PBEsol gives neutral antisite copper on the manganese sublattice ($\mathrm{Cu_{Mn}}$) in MnRh$_4$CuGa$_2$ [P4/mmm, no. 123] (32-atom cell) (remark: not the ground state) a density of states within about 0.4 eV of the Fermi level of 0.756 states/eV per atom, a spin polarisation near the Fermi level of 23.13 %, a net spin moment of the cell of 11.07 μB and a largest spin moment on one atom of 3.369 μB.